When orthorhombic SnGeTi2O8 (Pmmm, no. 47) (+1.6% uniaxial strain along [001], other dimensions held) is calculated with PBE+U (remark: doubtful: it includes the strain energy of another functional's geometry), the strain energy is -7.477 meV per atom.

When Ga3AlPAs3 (Cm) (+1.6% biaxial strain in the (010) plane) is calculated with SevenNet-l3i5+D3(BJ) (machine-learned potential), the strain energy is 4.521 meV per atom and the avg. in-plane stress (+ = tension) is 2.036 GPa.

When HfTiZr2O8 (I-42m) (+1.5% biaxial strain in the (110) plane, other dimensions held) is calculated with PET-OMat-S (machine-learned potential), the strain energy is 5.615 meV per atom and the avg. in-plane stress (+ = tension) is 5.101 GPa.

When NbTi$_{3}$O$_{8}$ (P2/m) (-1.5% (100) biaxial strain) is calculated with SevenNet-l3i5 (machine-learned potential), the strain energy is 4.015 meV per atom and the avg. in-plane stress (+ = tension) is -3.894 GPa.

We ran PET-OMat-S (machine-learned potential) on A15 V3Ge (Pm-3n) (+1.5% uniaxial strain along [001], other dimensions held) and found that its strain energy is 1.857 meV per atom and its longitudinal stress in uniaxial tension (+) or compression (−) is 2.999 GPa.

We ran PET-OMAD-S+D3(BJ) (machine-learned potential) on MoWS$_{2}$Se$_{2}$ (P$\bar{6}$m2) (+3% (0001) biaxial strain) and found that its strain energy is 25.29 meV per atom and its avg. in-plane stress (+ = tension) is 7.407 GPa.

We ran SevenNet-l3i5 (machine-learned potential) on Pd2NiPtGe4 (Pm) (-3% biaxial strain in the (100) plane) and found that its strain energy is 8.977 meV per atom and its avg. in-plane stress (+ = tension) is -2.844 GPa.

When Hf$_{2}$BaSrO$_{6}$ (P4/mmm) (-1% uniaxial deformation along [110]) is calculated with LDA, the strain energy is 1.187 meV per atom and the longitudinal stress in uniaxial tension (+) or compression (−) is -2.616 GPa.